{"formula": "leningradite V2Cu3PbO8Cl2", "xc": "r2SCAN+U", "mean Bader charge on lead atoms [e]": 1.46, "mean Bader charge on copper atoms [e]": 1.27, "mean Bader charge on vanadium atoms [e]": 2.29, "mean Bader charge on oxygen atoms [e]": -1.06, "mean Bader charge on chlorine atoms [e]": -0.71}
{"formula": "CaCr3B4O12", "sg": "No. 155", "xc": "r2SCAN+U", "mean Bader charge on calcium atoms [e]": 1.65, "mean Bader charge on chromium atoms [e]": 2.02, "mean Bader charge on boron atoms [e]": 2.42, "mean Bader charge on oxygen atoms [e]": -1.45}
{"formula": "Au6Pd2Nb", "sg": "No. 12", "xc": "r2SCAN meta-GGA", "mean Bader charge on niobium atoms [e]": 1.60, "mean Bader charge on palladium atoms [e]": -0.12, "mean Bader charge on gold atoms [e]": -0.23}
{"formula": "Ti2RhGe2", "sg": "C2/m", "xc": "r2SCAN meta-GGA", "mean Bader charge on titanium atoms [e]": 1.35, "mean Bader charge on rhodium atoms [e]": -1.04, "mean Bader charge on germanium atoms [e]": -0.84}
{"formula": "Ga4Ag8Mg", "sg": "No. 12", "xc": "r2SCAN meta-GGA", "mean Bader charge on magnesium atoms [e]": 1.58, "mean Bader charge on silver atoms [e]": -0.24, "mean Bader charge on gallium atoms [e]": 0.09}
{"formula": "LiLa2CrO6", "sg": "P-1", "xc": "r2SCAN+U", "mean Bader charge on lithium atoms [e]": 0.90, "mean Bader charge on lanthanum atoms [e]": 2.16, "mean Bader charge on chromium atoms [e]": 2.07, "mean Bader charge on oxygen atoms [e]": -1.21}
{"formula": "BaLaReN4", "sg": "P21/m", "xc": "r2SCAN meta-GGA", "mean Bader charge on barium atoms [e]": 1.54, "mean Bader charge on lanthanum atoms [e]": 1.97, "mean Bader charge on rhenium atoms [e]": 2.16, "mean Bader charge on nitrogen atoms [e]": -1.42}
{"formula": "CuZr2", "sg": "No. 140", "xc": "r2SCAN meta-GGA", "mean Bader charge on zirconium atoms [e]": 0.66, "mean Bader charge on copper atoms [e]": -1.30}
{"formula": "Tb3In5S12", "sg": "P21/m", "xc": "r2SCAN meta-GGA", "mean Bader charge on terbium atoms [e]": 1.96, "mean Bader charge on indium atoms [e]": 1.44, "mean Bader charge on sulfur atoms [e]": -1.09}
{"formula": "Zr2Ti3Ge4", "sg": "P21/c", "xc": "r2SCAN meta-GGA", "mean Bader charge on zirconium atoms [e]": 1.38, "mean Bader charge on titanium atoms [e]": 1.19, "mean Bader charge on germanium atoms [e]": -1.59}
{"formula": "ZnNiCoNb", "sg": "No. 216", "xc": "r2SCAN meta-GGA", "mean Bader charge on niobium atoms [e]": 1.11, "mean Bader charge on cobalt atoms [e]": -0.45, "mean Bader charge on nickel atoms [e]": -0.66, "mean Bader charge on zinc atoms [e]": 0.00}
{"formula": "TcK2I4Br2", "sg": "No. 12", "xc": "r2SCAN+rVV10", "mean Bader charge on potassium atoms [e]": 0.86, "mean Bader charge on technetium atoms [e]": 1.17, "mean Bader charge on iodine atoms [e]": -0.45, "mean Bader charge on bromine atoms [e]": -0.55}